Computed values

At the r2SCAN+rVV10 level, the indium titanium chloride In$_{2}$TiCl$_{6}$ (space group P$\bar{3}$m1) shows a volume of 25.2 Å³ per atom.
At the DFT-PBEsol level, Ti$_{6}$Si$_{2}$BC (space group C2/m) (ε$_{biax}$ = +2% in the (001) plane) shows a volume of 13.9 Å³ per atom.
According to HSE06+D3(BJ), Nb5Se2 (space group I4/mmm) has a volume of 17.1 Å³ per atom.
According to DFT-r2SCAN, the cesium lutetium scandium selenide Cs$_{2}$LuScSe$_{4}$ (space group R$\bar{3}$m) has a volume of 30.3 Å³ per atom.